Simulation summary

Mn2Ga5 (P4/mbm) (-4.5% biaxial (001) strain at constant perpendicular cell length) was studied in PET-OMat-S (machine-learned potential), where its E_strain equals 56.92 meV/atom and its half-trace of the in-plane stress tensor (compression negative) equals -15.04 GPa.
NiIn2AlO6 (R3) was studied in DFT-r2SCAN, where its mean density of states in a window of roughly ±0.2 eV centred on EF equals 0.379 states/eV per atom, its electron spin polarization in an energy window around EF equals 100 % and its largest on-site spin moment equals 1.020 Bohr magnetons.
Within DFT-HSE06, Li7Mn5O12 (P2/m) is found to have a net spin moment of 0.50 μB per atom.
Within N12-SX, LiScPb2O6 (R3) is found to have a calculated energy gap of 2.29 eV.
stannite Cu2CdGeSe4 (I-42m) was studied in DFT-r2SCAN, where its cell length a equals 5.777 Å, its c lattice constant equals 11.09 Å, its D_calc equals 5.637 g/cm³, its mean nearest-neighbor separation equals 2.440 Å, its shortest Ge nearest-neighbour distance equals 2.407 Å and its longest Ge–neighbour distance in the first coordination sphere equals 2.407 Å. In experiments on it, a = 5.748, c = 11.053 Å (α, stannite type) and the density is 5.707 g/cm³ (stannite, 300 K, X-ray).
Ta5VCr2 (I4/mmm) (+3% biaxial strain in the (110) plane) was studied in DFT-r2SCAN, where its cell length a equals 4.429 Å, its c lattice constant equals 13.30 Å, its D_calc equals 13.51 g/cm³, its mean nearest-neighbor separation equals 2.731 Å, its shortest Ta nearest-neighbour distance equals 2.695 Å and its longest Ta–neighbour distance in the first coordination sphere equals 3.562 Å.
ordered Hf0.5Zr0.5Ti2MoC3 (Pm) was studied in DFT-PBEsol, where its ΔHf equals -0.60 eV per atom.
Within LAK, TaHfC2 (C2/m) is found to have a mean density of states in a window of roughly ±0.4 eV centred on EF of 0.242 states/eV per atom.